DFT results

ordered LaIn0.5Ga0.5 (space group Fm-3m) by r²SCAN+D3(BJ)-ATM -> formation energy from the elements -0.61 eV atom⁻¹
Cd4OS3 (space group Pmn2_1) by SevenNet-l3i5+D3(BJ) (machine-learned potential) -> formation energy from the elements -0.75 eV atom⁻¹
Co3FeNi2 (space group P3m1) by r²SCAN -> formation energy from the elements 0.00 eV atom⁻¹
SSb2SeTe (space group Cm), 2D sheet, 1 layer by r²SCAN+D3(BJ) -> formation energy from the elements -0.16 eV atom⁻¹